Computed values

crystal & space group & system & method & remark & E_vac − E_VBM [eV] \\
\hline
(110) triclinic copper tungstate surface & - & thickness t = 6.9 Å & HISS & not the ground state; doubtful: this k-mesh is coarse for a metal & 8.63 \\
(100) In₂PSb surface & C2, no. 5 & thickness t = 17.5 Å & HSE06 hybrid DFT & - & 5.13 \\
(112̄0) beta-strontium cyanamide surface & - & thickness t = 3.9 Å & r2SCAN meta-GGA & - & 4.94 \\
Gd2O3 & - & (11-20) film, about 7 Å thick & DFT (PBEsol) & - & 4.05 \\
(100) Pb₄SnSSe₄ surface & C2/m, no. 12 & thickness t = 12.3 Å & DFT-LDA & - & 4.92 \\
hashemite (barium chromate) & - & (100) face, thickness t = 9.0 Å & DFT (PBEsol) & - & 5.65 \\
(110) Ra₂TlTaO₆ surface & Fm3̄m, no. 225 & thickness t = 12.0 Å & HSE12s & - & 6.64 \\
HfSn₂S₂Se₄ & - & neutral vacancy on the S sublattice in a sheet, 27 atoms per supercell & SCAN+rVV10 & doubtful & 6.00 \\